Computed values

glassy aluminum lanthanum oxynitride (La/(Al+La) = 0.11, N/(N+O) = 0.43) was studied in r²SCAN (remark: a learned potential made the glass), where its low-frequency dielectric constant equals 11.9. Within r²SCAN, glassy Zn0.76Si0.24O1.24 (remark: a learned potential made the glass) is found to have a low-frequency dielectric constant of 10.2. Within r²SCAN, glassy Hf0.77Al0.15Mg0.08O1.85 (remark: a learned potential made the glass) is found to have a low-frequency dielectric constant of 17.6. glassy Sn0.64In0.31Ga0.05Ox was studied in r²SCAN (remark: a learned potential made the glass), where its low-frequency dielectric constant equals 14.2. Within r²SCAN, glassy Ga0.19Ge0.38Se0.43 (remark: a learned potential made the glass) is found to have a low-frequency dielectric constant of 18.7. glassy In0.11Se0.89 was studied in r²SCAN (remark: a learned potential made the glass), where its low-frequency dielectric constant equals 11.3. glassy Al0.5Nb0.35Ti0.15O1.925 was studied in r²SCAN (remark: a learned potential made the glass), where its low-frequency dielectric constant equals 15.6. amorphous Hf38Ba37Zr25 oxide was studied in r²SCAN (remark: a learned potential made the glass), where its low-frequency dielectric constant equals 16.4.